1. hexagonal GaN, Ge_{Ga}–Ca_{Ga} pair, charge +1, spin 1/2, about C1 symmetry, nucleus: Ge with 4 N at 1.83 to 1.89 Å, part of the defect, 4.92 Å from the atom with the most spin: PBEsol on HSE06 geometries (remark: the isotropic part lacks core polarization) ⁷³Ge isotropic HF parameter a 0.34 MHz, ⁷³Ge axial hyperfine parameter b (defined by A∥ = a + 2b) -0.01 MHz
2. the reaction SiIN(CH3)2* → N(CH3)2* + SiI* on Mo/Si-terminated tetragonal MoSi2(110): harmonic transition-state theory on r²SCAN+rVV10//rev-vdW-DF2 (remark: the same calculation in rev-vdW-DF2 missed its lab check on barriers) lg(k_rev/s⁻¹) at 300 °C, site-normalised, unit coverages 5.2
3. β-Ga2O3 (C2/m), Hf on Ga's site next to a vacancy of Ga, charge 0, spin 1, on the Ga site with 4 O at a mean 1.84 Å and the Ga site with 4 O at a mean 1.84 Å, about C2h symmetry, nucleus: Ga with 6 O at 1.92 to 2.08 Å, 1.98 Å from the atom with the most spin, mean of 4 alike: DD-PBE0 on HSE06 geometries nuclear quadrupole coupling constant (NQCC) of gallium-69 12.7 MHz, spin density integrated over the atom's Voronoi cell -0.006 electrons
4. SiO2(101) (α-cristobalite, 4.9 single silanols/nm²), reaction O-H* + Ge2H6 → O-GeH3* + GeH4 (first ligand exchange; GeH3 = germyl), simulation cell of area 1.63 nm²: HSE06-D3(BJ)//r²SCAN+rVV10 lowest unoccupied orbital energy of the slab on the vacuum scale after the step, once any gaseous product has left -1.20 eV
5. diamond cubic Si (Fd-3m), W on Si's site, charge -1, spin 1/2, about D2d symmetry, nucleus: Si with 4 Si at 2.35 to 2.36 Å, 5.95 Å from the atom with the most spin, mean of 4 alike: r²SCAN on HSE06 geometries spin density integrated over the atom's Voronoi cell 0.004 electrons
6. C5H5N/bare GaP(110), intact molecule, surface coverage 0.80 nm^-2: rev-vdW-DF2//r²SCAN+rVV10 (remark: the same calculation in r2SCAN+rVV10 missed its lab check) binding energy to the surface (negative if bound) -1.27 eV
7. a-InGaO (In:Ga = 1:1), O atom (of a hydroxyl; neighbours Ga at 1.87 Å (which has 4 O), Ga at 1.88 Å (4 O); H at 1.014 Å; 1.01 Å from the defect) at interstitial H (charge +1; as a hydroxyl; nearest metals Ga at 2.3 Å, Ga at 2.4 Å, Ga at 2.7 Å, Ga at 2.8 Å and In at 2.9 Å): r²SCAN with a full core hole (remark: such values missed their lab check; a learned potential made the glass) shift in the O K-edge absorption threshold with respect to the same atom without the defect 2.46 eV, centre-of-gravity shift of the O K-edge absorption spectrum with respect to the same atom in the defect-free cell 1.31 eV
8. amorphous Al2O3 bearing 7.2 fluorine atoms per square nanometer, C atom (bonded to 2 H, C and Ga, and to Al of the surface) of intact adsorbed GaEt3, adsorption density 0.90 nm⁻²: HSE06 ΔSCF on r²SCAN+rVV10 geometries (remark: not checked against measurements; one small patch, and a learned potential made the glass; the surface is metastable, as it has a lower form; a bond of the surface opens) C 1s CLS relative to C bonded to 2 H, C and Ga in gas-phase TEGa 1.20 eV
9. gas-phase proton-transfer reaction AlH(CH3)2 + PH3 → AlH(CH3)(PH2) + CH4: ωB97M-V//ωB97X-D3(BJ) (remark: this method missed its lab check on activation energies) Δ‡H at 298 K (singlet PES, referenced to separated reactants) 92.5 kJ/mol
10. the reaction SiF3* → SiF2* + F* on Si-terminated ZrSi2(021) (axes c < a < b): harmonic transition-state theory on r²SCAN+rVV10//rev-vdW-DF2 (remark: the same calculation in rev-vdW-DF2 missed its lab check on barriers; the barrier may be too low, as DFT didn't follow the whole path) decadic logarithm of the forward rate coefficient in s⁻¹ at 200 °C -0.3, decadic logarithm of the forward rate coefficient in s⁻¹ at 300 °C 2.1, decadic logarithm of the forward rate coefficient in s⁻¹ at 400 °C 3.7, lg(k_rev/s⁻¹) at 300 °C, site-normalised, unit coverages 2.3
11. V_S–H pair near the amorphous SiO2/1L MoS2 heterointerface, defect depth 1.5 Å from interface 1, host monolayer MoS2: HSE06+D3(BJ) (remark: one site in one model; this method missed its lab check) isotropic 95Mo hyperfine splitting constant of the atom bearing the most spin density, in the -1 charge state 27.5 MHz
12. cubic ZrN (Fm-3m), Os diffusing by the vacancy mechanism, replacing nitrogen, with a nitrogen-site vacancy as its partner: r2SCAN (remark: not checked against measurements) E_b(solute–vacancy), with E_b > 0 for attraction 0.06 eV